Simulation summary

Compound; System; Method; Result
tin dioxide; film, in (110) orientation,, with a thickness of about 7 Å; TPSS; theoretical band gap 1.65 eV
titanium nitride; O(N), 1 out of 16; DFT (PBE); "unit-cell parameter a 4.255 Å; average distance from the dopant site to its 6 nearest neighbors 2.230 Å; change in cell volume per atom 0.412 %"